Q: What does LDA give for wurtzite GaN with Be on 25% of the cation sites and Si on 25% of the cation sites (stress-free, one quasi-random Ga24Be12Si12N48 cell) (remark: not checked against measurements)?
A: The electromechanical coupling kt² is 1.1 %.

Task: estimate the GGA-PBEsol result for wurtzite GaN with Zn on 16.7% of the cation sites and Zr on 16.7% of the cation sites ((0001) film at -2% biaxial strain, one quasi-random Ga32Zn8Zr8N48 cell) (remark: not checked against measurements).
Answer: electromechanical coupling kt² 3.6 %

Task: estimate the r²SCAN result for Zn,O-codoped wurtzite GaN with 8.33% of the cation sites occupied by Zn and 8.33% of the anion sites by O (zero stress, one Ga44Zn4N44O4 special quasirandom structure (SQS)) (remark: not checked against measurements).
Answer: electromechanical coupling kt² 1.6 %

Task: estimate the LDA result for Mg/Ge co-substituted wurtzite GaN with cation-site fractions of 16.7% Mg and 16.7% Ge (zero stress, one Ga32Mg8Ge8N48 special quasirandom structure (SQS)) (remark: not checked against measurements).
Answer: electromechanical coupling kt² 2.5 %

Q: What does GGA-PBEsol give for Ca/Hf co-substituted wurtzite AlN with cation-site fractions of 16.7% Ca and 16.7% Hf ((0001) thin film under -3% biaxial strain, one quasirandom Al32Ca8Hf8N48 supercell) (remark: the same calculation in r2SCAN+rVV10 missed its lab check)?
A: The electromechanical coupling kt² is 4.0 %.

Q: What does r²SCAN give for Ca/Hf co-substituted wurtzite AlN with cation-site fractions of 4.17% Ca and 4.17% Hf (zero stress, one Al44Ca2Hf2N48 special quasirandom structure (SQS)) (remark: the same calculation in r2SCAN+rVV10 missed its lab check)?
A: The electromechanical coupling kt² is 8.7 %.

Task: estimate the r²SCAN result for Mg/Hf co-substituted wurtzite AlN with cation-site fractions of 12.5% Mg and 12.5% Hf (zero stress, one Al36Mg6Hf6N48 special quasirandom structure (SQS)) (remark: the same calculation in r2SCAN+rVV10 missed its lab check).
Answer: electromechanical coupling kt² 17.3 %

Q: What does r2SCAN+rVV10 give for Na/Ga co-substituted wurtzite ZnO with cation-site fractions of 8.33% Na and 8.33% Ga (zero stress, one Zn40Na4Ga4O48 special quasirandom structure (SQS)) (remark: not checked against measurements)?
A: The electromechanical coupling kt² is 10.3 %.

Task: estimate the LDA result for wurtzite Zn0.67Mg0.33O with In on 8.33% of the cation sites and compensating vacancies on 4.17% of the cation sites (stress-free, one quasi-random Zn26Mg16In4O48 cell) (remark: not checked against measurements).
Answer: electromechanical coupling kt² 36.0 %

Q: What does r²SCAN give for wurtzite-structure AlN with 4.17% of its cation sites occupied by Lu (zero stress, one Al46Lu2N48 special quasirandom structure (SQS)) (remark: the same calculation in r2SCAN+rVV10 missed its lab check)?
A: The electromechanical coupling kt² is 7.2 %.

Task: estimate the GGA-PBEsol result for wurtzite Al0.75Sc0.25N with C and O substituting for 4.17% and 4.17% of the anions, respectively (zero stress, one Al36Sc12C2N44O2 special quasirandom structure (SQS)) (remark: the same calculation in r2SCAN+rVV10 missed its lab check).
Answer: electromechanical coupling kt² 20.2 %

Q: What does HSE06 give for wurtzite-type Al0.67Sc0.33N substituted with calcium on 6.25% of the cation sites and compensating nitrogen vacancies on 2.08% of the nitrogen sites (zero stress, one Al29Sc16Ca3N47 special quasirandom structure (SQS)) (remark: the same calculation in r2SCAN+rVV10 missed its lab check)?
A: The electromechanical coupling kt² is 20.9 %.

Task: estimate the GGA-PBEsol result for wurtzite Zn0.67Mg0.33O with uncompensated vacancies on 4.17% of the O sites (stress-free, one quasi-random Zn32Mg16O46 cell) (remark: not checked against measurements).
Answer: electromechanical coupling kt² 11.2 %

Task: estimate the LDA result for Si-substituted wurtzite Al0.75Sc0.25N (cation-site fraction 6.25%) with compensating cation vacancies (cation-site fraction 2.08%) ((0001) thin film under +3% biaxial strain, one quasirandom Al32Sc12Si3N48 supercell) (remark: the same calculation in r2SCAN+rVV10 missed its lab check; functionals disagree widely).
Answer: electromechanical coupling kt² 48.0 %

Q: What does LDA give for wurtzite AlN with Sc on 25% of the cation sites ((0001) film at +3% biaxial strain, one quasi-random Al36Sc12N48 cell) (remark: the same calculation in r2SCAN+rVV10 missed its lab check)?
A: The electromechanical coupling kt² is 40.0 %.

Task: estimate the r2SCAN+rVV10 result for wurtzite Al0.75Sc0.25N with Be on 4.17% of the cation sites and O on 4.17% of the anion sites (stress-free, one quasi-random Al34Sc12Be2N46O2 cell) (remark: this method missed its lab check).
Answer: electromechanical coupling kt² 17.1 %

Task: estimate the r2SCAN+rVV10 result for Zn/Ta co-substituted wurtzite AlN with cation-site fractions of 25% Zn and 12.5% Ta (zero stress, one Al30Zn12Ta6N48 special quasirandom structure (SQS)) (remark: this method missed its lab check).
Answer: electromechanical coupling kt² 8.9 %

Q: What does r²SCAN give for Ge-substituted wurtzite ZnO (cation-site fraction 4.17%) with compensating cation vacancies (cation-site fraction 4.17%) (zero stress, one Zn44Ge2O48 special quasirandom structure (SQS)) (remark: not checked against measurements)?
A: The electromechanical coupling kt² is 7.9 %.

Q: What does r2SCAN+rVV10 give for Si,C-codoped wurtzite AlN with 8.33% of the cation sites occupied by Si and 8.33% of the anion sites by C (zero stress, one Al44Si4C4N44 special quasirandom structure (SQS)) (remark: this method missed its lab check)?
A: The electromechanical coupling kt² is 6.7 %.

Task: estimate the HSE06 result for wurtzite-structure GaN with 16.7% of its cation sites occupied by Er (zero stress, one Ga40Er8N48 special quasirandom structure (SQS)) (remark: not checked against measurements).
Answer: electromechanical coupling kt² 5.1 %

Task: estimate the LDA result for wurtzite-structure GaN with 16.7% of its cation sites occupied by B ((0001) thin film under -3% biaxial strain, one quasirandom Ga40B8N48 supercell) (remark: not checked against measurements).
Answer: electromechanical coupling kt² 0.1 %

Task: estimate the LDA result for wurtzite-structure Al0.67Sc0.33N with 16.7% of its cation sites occupied by Y ((0001) thin film under -3% biaxial strain, one quasirandom Al24Sc16Y8N48 supercell) (remark: the same calculation in r2SCAN+rVV10 missed its lab check).
Answer: electromechanical coupling kt² 17.8 %

Q: What does GGA-PBEsol give for wurtzite-structure GaN with 16.7% of its cation sites occupied by Y ((0001) thin film under +3% biaxial strain, one quasirandom Ga40Y8N48 supercell) (remark: not checked against measurements)?
A: The electromechanical coupling kt² is 10.9 %.

Q: What does r2SCAN+rVV10 give for wurtzite-type AlN substituted with zinc on 12.5% of the cation sites and compensating nitrogen vacancies on 4.17% of the nitrogen sites (zero stress, one Al42Zn6N46 special quasirandom structure (SQS)) (remark: this method missed its lab check)?
A: The electromechanical coupling kt² is 7.0 %.